First-principles data

* tetragonal NbNTe in P4/nmm, compare: mixture: RPBE band gap in RPBE 0.00 eV
* orthorhombic cesium strontium bromide (CsSrBr3) in Pnma, compare: mixture: RPBE band gap in RPBE 4.55 eV
* hexagonal potassium nickel bromide KNiBr3 in P6_3/mmc, compare: mixture: RPBE band gap in RPBE 1.21 eV
* tetragonal potassium rhodium oxide K4RhO4 in I4/m, compare: mixture: RPBE band gap in RPBE 0.81 eV
* tetragonal sodium tungsten oxide NaW2O6 in P4/mmm, compare: elements: RPBE band gap in RPBE 0.00 eV
* rhombohedral aluminum molybdenum sulfide Al17Mo4S32 in R3m, compare: mixture: RPBE band gap in RPBE 0.00 eV
* LiRhSiO4 in Imma, compare: mixture: RPBE band gap in RPBE 1.52 eV